Calculated properties

Compound & Case & Method & Remark & Mean bond length d_Al–S from the defect Al to its 4 nearest S atoms (64-atom host supercell, 1×1×1 k-mesh) [angstrom] \\
\hline
sphalerite (zinc monosulfide) & V$_\text{Zn}$-Al$_\text{Zn}$ complex, charge state -1, Cs symmetry & PBEsol at r²SCAN's lattice & the defect has a further local mode, which wasn't calculated & 2.287 \\